Within DFT-LDA, Pca2₁ ZrO2 with Ba on 3.12% and Mo on 3.12% of the cation sites (unstressed, disorder represented by a single Zr30BaMoO64 quasirandom cell) is found to have a one third of the trace of the static dielectric tensor at fixed strain of 27.2, a long-axis (a) static dielectric constant, strain-clamped of 23.3, a constant-strain static dielectric constant, b-axis component of 29.8 and an ε_cc(0) at fixed strain, c being the polar axis of 28.5.

the gas-phase dissociative electron attachment e⁻ + SbCl3(SMe2) → SbCl2(SMe2) + Cl⁻ was studied in CCSD(T)//ωB97X-D3(BJ) (remark: not checked against measurements), where its thermochemical threshold at 0 K equals -0.11 eV.

Within ωB97M-V/C-PCM//B3LYP-D4, Si–N bond cleavage in the silicon nitride cluster model Si(NH2)2(OH)-N(SiH3)2 by HF with HCl in aqueous solution (3 extra explicit H2O, [preassociated etchant] = 1 M, associative mechanism) (remark: this method missed its lab check) is found to have a ΔG of the reactant complex vs. separated reactants (25 °C) of -33.2 kJ mol⁻¹, a ΔG_TS1 referenced to the separate reactants (Si–F bond making and H transfer, T = 25 °C) of -9.2 kJ mol⁻¹, a ΔG for forming the first intermediate, an adduct, from the separate reactants at 25 °C of -42.0 kJ mol⁻¹, a Gibbs free energy of the second intermediate (adduct) relative to the separated reactants at 25 °C of -103.5 kJ mol⁻¹, a ΔG‡ for Si-O bond formation via TS3 measured from the separated reactants at 25 °C of -92.7 kJ mol⁻¹ and a free energy of adduct intermediate IM3 with respect to the isolated reactants at 25 °C of -109.7 kJ mol⁻¹.

Within harmonic transition-state theory on RPBE//rev-vdW-DF2, the W(CH3)6* + O* → W(CH2)(CH3)5* + OH* step on the (110) surface of W is found to have a log10 of the forward rate constant in s⁻¹ at 200 °C, per site at unit coverages of -1.2, a log10 of the forward rate constant in s⁻¹ at 300 °C, per site at unit coverages of 1.1, a log10 of the forward rate constant in s⁻¹ at 400 °C, per site at unit coverages of 2.7 and a log10 of the reverse rate coefficient in s⁻¹ per surface site at 300 °C, for unit coverages of the reacting species of -2.4.